Calculated properties

At the GGA-PBEsol level, a Cl dopant on a Br site (ClBr) (5-fold site) in orthorhombic Na2FeBr4 in Cmmm (6.25% Cl) shows a N(E) within ~0.4 eV of EF of 0.467 states/eV per atom, a spin polarization P close to the Fermi level of -99.98 %, a total magnetic moment per cell of 16 Bohr magnetons and a maximum local spin moment of 3.514 Bohr magnetons.